Calculated properties

rev-vdW-DF2//r2SCAN+rVV10 run on amorphous Si3N4 with surface densities of 4.3 NH2 and 4.3 NH per nm², reaction [C2H3O2]* + Ru(chd)(CO)3 → [C2H3O2]Ru(chd)(CO)2* + CO (Ru(chd)(CO)3 = tricarbonyl(1,3-cyclohexadiene)ruthenium) at a full inhibitor layer of acetic acid (bound by AcOH + NH2* → C2H3O2* + NH3; 4.3 per nm²), less one molecule per cell,, 1.16 nm² cell (remark: not checked against measurements; its edge-sharing tetrahedra may be unusually reactive; one patch of a glass that a learned potential made; the slab has a lower form) finished: ΔE, separated reactants → adsorbed products = 0.79 eV
r2SCAN+rVV10//rev-vdW-DF2 run on cyclo[C(C(CH3)2)CHCHC(CH3)(O)CHCH](ads) + O(ads) → cyclo[C(C(CH2)(CH3))CHCHC(CH3)(O)CHCH](ads) + OH(ads) on Ru(10-11) (remark: not checked against measurements) finished: energy of reaction with all species adsorbed separately = 0.03 eV
optB88-vdW//rev-vdW-DF2 run on reaction Si3H8* + I* → SiH3SiH2SiH2* + HI* on Sc/Si-terminated ScSi(010) (axes c < a < b) (remark: not checked against measurements; the program warned about an electronic state) finished: energy of reaction with all species adsorbed separately = 2.14 eV
r2SCAN+rVV10//rev-vdW-DF2 run on SiClCH3(ads) → SiCH3(ads) + Cl(ads) on Si-terminated tetragonal MoSi2(112) (remark: not checked against measurements; the surface itself rearranges) finished: energy of reaction with all species adsorbed separately = -0.37 eV
r2SCAN+rVV10 run on a-SiO2 with an OH site density of 4.1 sites/nm², reaction O-H* + Mo(NMe2)4 → O-Mo(NMe2)3* + HNMe2 (Mo(NMe2)4 = tetrakis(dimethylamido)molybdenum) at a full inhibitor layer of (dimethylamino)trimethylsilane (bound by SiMe3(NMe2) + H* → SiC3H9* + C2H7N; 2.8 per nm²), 1.45 nm² cell (remark: not checked against measurements; one patch of a glass that a learned potential made; the slab has a lower form) finished: ΔE, separated reactants → adsorbed products = 1.05 eV, E(separated products) − E(separated reactants) = 0.70 eV
ωB97M-V//r2SCAN+rVV10 run on a-HfO2 with an OH site density of 6.7 sites/nm², reaction Hf(NMe2)4 → HfC8H24N4(H)* (in which the surface's O-H bond parts, with what it took from the surface in brackets; Hf(NMe2)4 = tetrakis(dimethylamido)hafnium) at a full inhibitor layer of butylphosphonic acid (bound by BuPO3H2 + OH* → PC4H10O3* + H2O; 3.3 per nm²), 1.19 nm² cell (remark: not checked against measurements; a product has no bond to the surface, and might desorb; one patch of a glass that a learned potential made) finished: ΔE, separated reactants → adsorbed products = 0.08 eV
optB88-vdW//rev-vdW-DF2 run on dissociation step CH2OH(a) → CH2(a) + OH(a) on the Si-terminated C49-TiSi2(021) slab (bulk cell with a < c < b) (remark: not checked against measurements) finished: energy of reaction with all species adsorbed separately = -1.25 eV
r2SCAN+rVV10//rev-vdW-DF2 run on the reaction CH2NH* → CH2N* + H* on Si-terminated Mo3Si(110) (remark: not checked against measurements) finished: energy of reaction with all species adsorbed separately = 0.21 eV
rev-vdW-DF2 run on CH3C(O)CHCCH2(ads) → CH3C(O)CHCCH(ads) + H(ads) on IrAl(110) with mixed Al/Ir termination (remark: not checked against measurements) finished: energy of reaction with all species adsorbed separately = -0.59 eV
optB88-vdW//r2SCAN+rVV10 run on Cu (111), bare, reaction [C6H5S]* + HfCl4 → Cl* + [C6H5S]HfCl3 at a full inhibitor layer of benzenethiol (bound by PhSH → C6H5S* + ½ H2; 5.4 per nm²), less one molecule per cell,, 1.48 nm² cell (remark: not checked against measurements) finished: E(separated products) − E(separated reactants) = 1.06 eV
r2SCAN+rVV10//rev-vdW-DF2 run on loss of one H atom from adsorbed CH2NH to the Mo(110) surface, leaving CHNH* and H* (remark: not checked against measurements) finished: energy of reaction with all species adsorbed separately = -0.72 eV
PBE0-D3(BJ) on r2SCAN+rVV10 geometries run on boron-doped amorphous silica (4 B per 15 Si, Si30B8O72 supercell), reaction Si-O + HF → Si-F + H-O of one molecule with one Si-O bond, at one 1.63 Å bond picked as typical, with the attacked Si bonded to 4 O, and the leaving O to 2 Si at an angle of 126° to the bond (remark: the same calculation in r2SCAN+rVV10 missed its lab check on reaction energies; the glass is a bond-switching model) finished: energy of the product minus that of the free molecule plus the empty glass = 0.43 eV
optB88-vdW//rev-vdW-DF2 run on C2H5* dissociation into CH3* and CH2* on Rh(211) (remark: not checked against measurements) finished: energy of reaction with all species adsorbed separately = -0.02 eV
RPBE//rev-vdW-DF2 run on conversion of the SiCl2OC(CH3)(CHC(CH3)(O)) adsorbate to acetylacetonate and SiCl2 adspecies at the Si-terminated (111) face of NiSi2, acac: acetylacetonate (remark: not checked against measurements) finished: energy of reaction with all species adsorbed separately = 0.52 eV
ωB97M-V//r2SCAN+rVV10 run on H-terminated Si(001)-(2×1) except at the reaction site, reaction SiH2CH3* → SiH* + CH4(g) (elimination from an adsorbed fragment; the group's CH3 leaves with one of its own H atoms) at the two atoms of one dimer (Si-SiH2CH3 and Si-H), 2.36 nm² cell (remark: not checked against measurements) finished: reaction energy ΔE_r to the isolated products = 1.85 eV, pre-desorption reaction energy (to adsorbed products) = 1.70 eV, product desorption energy = 0.15 eV
rev-vdW-DF2//r2SCAN+rVV10 run on Ti(0001) with 0.8 Cl per nm² on its terrace, etch step *TiCl2 + *Cl → TiCl3(g) (the Ti is an adatom, and takes Cl from the terrace), 1.19 nm² cell (remark: not checked against measurements; its electronic state is in doubt; other bonds change too; r2SCAN+rVV10's magnetism here may be an artefact; the open-shell product is less sure) finished: E_rxn to the isolated products = 5.25 eV, E_des of the gaseous product = 5.04 eV, desorption energy of the gas-phase product from its most stable adsorbed configuration found = 4.92 eV